At the DD-RSH-CAM level, Si2ON2 (space group Cmc21) shows a calculated excess of the least direct gap over the band gap by DD-RSH-CAM of 0.00 eV.
According to DD-RSH-CAM with spin-orbit coupling, SrPbHf2O6 (space group Pmn21) has a calculated excess of the least direct gap over the band gap by DD-RSH-CAM of 0.29 eV.